{"compound": "PdPt2Rh", "space_group": "P4/mmm", "method": "r²SCAN", "lowest optical phonon at the zone centre (negative if imaginary) [cm⁻¹]": 80.68}
{"compound": "Al3Cu2Y", "space_group": "P6/mmm", "method": "PBEsol", "lowest optical phonon at the zone centre (negative if imaginary) [cm⁻¹]": 123.1, "resistivity from phonons at 300 K (in the basal plane) [μΩ cm]": 17.73, "resistivity from phonons at 300 K (along c) [μΩ cm]": 16.37, "electron-phonon coupling constant λ": 0.312, "electrons' mean free path at 300 K [nm]": 12.01}
{"compound": "BeCd2SSe2", "space_group": "P3m1", "method": "PBEsol", "lowest optical phonon at the zone centre (negative if imaginary) [cm⁻¹]": -187.3}
{"compound": "Mo4NbSi", "space_group": "Amm2", "system": "+2% uniaxial strain along [001]", "method": "PBEsol", "lowest optical phonon at the zone centre (negative if imaginary) [cm⁻¹]": 94.70}